Simulation summary

LAK on r2SCAN geometries gives an H atom (neighbours Ga at 1.54 Å (which has 3 O); nearest O at 2.24 and 2.62 Å) at an O vacancy holding one H (charge 0; as H on metal; the missing O was bonded to 2 Ga and 1 Zn; nearest metals Zn at 2.1 Å, In at 2.1 Å, In at 2.5 Å, Ga at 3.2 Å and Ga at 3.6 Å) in In-Ga-Zn oxide (amorphous, 2:3:1 metal atomic ratio) (remark: not checked against measurements; a learned potential made the glass; this form is never the stable one in HSE06) an isotropic ¹H hyperfine coupling of 6.4 MHz, a principal ¹H hyperfine value (smallest in size) of 4.9 MHz, a principal ¹H hyperfine value (middle in size) of 5.3 MHz and a principal ¹H hyperfine value (largest in size) of 9.0 MHz.

HSE06 on r2SCAN geometries gives an H atom (neighbours Ga at 1.69 Å (which has 3 O), Zn at 1.75 Å (3 O); nearest O at 2.65 and 2.75 Å) at an O vacancy holding one H (charge 0; as H on metal; the missing O was bonded to 1 Ga and 2 Zn; nearest metals Ga at 1.8 Å, Zn at 1.9 Å, Zn at 2.1 Å, Zn at 3.0 Å and Ga at 3.4 Å) in amorphous gallium zinc oxide with an atomic Ga:Zn ratio of 1:2 (remark: not checked against measurements; a learned potential made the glass; this form is never the stable one in HSE06) an isotropic ¹H hyperfine coupling of -0.3 MHz, a principal ¹H hyperfine value (smallest in size) of -0.9 MHz, a principal ¹H hyperfine value (middle in size) of -1.3 MHz and a principal ¹H hyperfine value (largest in size) of 1.4 MHz.

LAK on r2SCAN geometries gives an H atom (neighbours In at 1.85 Å (which has 4 O), In at 1.94 Å (4 O); nearest O at 2.70 and 2.71 Å) at an O vacancy holding one H (charge 0; as H on metal; the missing O was bonded to 3 In; nearest metals In at 1.9 Å, In at 2.1 Å, Ga at 3.2 Å, In at 3.3 Å and In at 3.5 Å) in amorphous indium gallium oxide with an atomic In:Ga ratio of 1:1 (remark: not checked against measurements; a learned potential made the glass; it may ionize in a larger cell; this form is never the stable one in HSE06) an isotropic ¹H hyperfine coupling of 6.2 MHz, a principal ¹H hyperfine value (smallest in size) of 5.2 MHz, a principal ¹H hyperfine value (middle in size) of 5.6 MHz and a principal ¹H hyperfine value (largest in size) of 7.7 MHz.

r²SCAN gives an H atom (neighbours Zn at 1.83 Å (which has 3 O), In at 1.88 Å (5 O); nearest O at 2.58 and 2.62 Å) at an O vacancy holding one H (charge 0; as H on metal; the missing O was bonded to 2 In and 2 Zn; nearest metals In at 1.9 Å, Zn at 2.0 Å, Zn at 2.2 Å, In at 2.7 Å and Zn at 3.5 Å) in In-Ga-Zn oxide (amorphous, 1:1:2 metal atomic ratio) (remark: not checked against measurements; a learned potential made the glass; this form is never the stable one in HSE06) an isotropic ¹H hyperfine coupling of 63.4 MHz, a principal ¹H hyperfine value (smallest in size) of 59.9 MHz, a principal ¹H hyperfine value (middle in size) of 61.0 MHz and a principal ¹H hyperfine value (largest in size) of 69.3 MHz.

LAK on r2SCAN geometries gives an H atom (neighbours Zn at 1.62 Å (which has 2 O); nearest O at 2.93 and 2.94 Å; H at 1.80 Å) with the most spin in its sphere at an O vacancy holding two H (charge +1; as two H on metals; the missing O was bonded to 1 Ga and 2 Zn; nearest metals Zn at 1.7 Å, Zn at 2.6 Å, Ga at 3.5 Å, Zn at 3.5 Å and Zn at 3.5 Å) in am-InGaZnO₄ (remark: a learned potential made the glass; this form is never the stable one in HSE06) an isotropic ¹H hyperfine coupling of 717 MHz, a principal ¹H hyperfine value (smallest in size) of 714 MHz, a principal ¹H hyperfine value (middle in size) of 717 MHz and a principal ¹H hyperfine value (largest in size) of 722 MHz.

r²SCAN gives an H atom (no metal; nearest O at 2.12 and 2.59 Å) with the most spin in its sphere at interstitial H (charge 0; as unbonded H; nearest metals Ga at 2.2 Å, Ga at 2.9 Å, Ga at 3.0 Å, Ga at 3.1 Å and Ga at 3.1 Å) in amorphous In-Ga oxide (In:Ga = 1:5) (remark: a learned potential made the glass; this form is never the stable one in HSE06) an isotropic ¹H hyperfine coupling of 1239 MHz, a principal ¹H hyperfine value (smallest in size) of 1234 MHz, a principal ¹H hyperfine value (middle in size) of 1238 MHz and a principal ¹H hyperfine value (largest in size) of 1244 MHz.

LAK on r2SCAN geometries predicts that an H atom (neighbours Ga at 1.60 Å (which has 3 O), Zn at 2.03 Å (4 O); nearest O at 2.52 and 2.71 Å) at an O vacancy holding one H (charge 0; as H on metal; the missing O was bonded to 2 Ga and 1 Zn; nearest metals Zn at 1.9 Å, Ga at 1.9 Å, Ga at 2.3 Å, Zn at 3.3 Å and Ga at 3.3 Å) in amorphous gallium zinc oxide with an atomic Ga:Zn ratio of 1:1 (remark: not checked against measurements; a learned potential made the glass; this form is never the stable one in HSE06) has an isotropic ¹H hyperfine coupling of 10.4 MHz, a principal ¹H hyperfine value (smallest in size) of 9.2 MHz, a principal ¹H hyperfine value (middle in size) of 9.8 MHz and a principal ¹H hyperfine value (largest in size) of 12.2 MHz.

LAK on r2SCAN geometries predicts that an H atom (neighbours In at 2.45 Å (which has 4 O); nearest O at 2.40 and 2.61 Å; H at 0.766 Å) at an O vacancy holding two H (charge +1; as H2; the missing O was bonded to 2 In, 1 Ga and 1 Zn; nearest metals Ga at 2.0 Å, Zn at 2.6 Å, In at 2.8 Å, In at 3.1 Å and In at 3.6 Å) in amorphous In-Ga-Zn oxide (In:Ga:Zn = 3:2:1) (remark: not checked against measurements; a learned potential made the glass; it may ionize in a larger cell; this form is never the stable one in HSE06) has an isotropic ¹H hyperfine coupling of 141 MHz, a principal ¹H hyperfine value (smallest in size) of 140 MHz, a principal ¹H hyperfine value (middle in size) of 141 MHz and a principal ¹H hyperfine value (largest in size) of 144 MHz.